Calculated properties

| formula | symmetry | system | functional | result | measured |
|---|---|---|---|---|---|
| Hg2Cd3Se3Te2 | No. 8 | - | Stillinger-Weber (force field) | elastic Debye temperature 191.6 K | - |
| V3Ta3N4 | No. 99 | - | r2SCAN+SOC | density of states within about 0.2 eV of the Fermi level 0.407 states/eV per atom | - |
| ZrHfLa2N2O4 | No. 5 | - | HSE06 | computed band gap 3.29 eV | - |
| zinc-blende beryllium selenide | No. 216 | +3% biaxial strain in the (001) plane | HSE06 | computed band gap 3.19 eV | unstrained BeSe (F-43m): band gap 4.0 eV |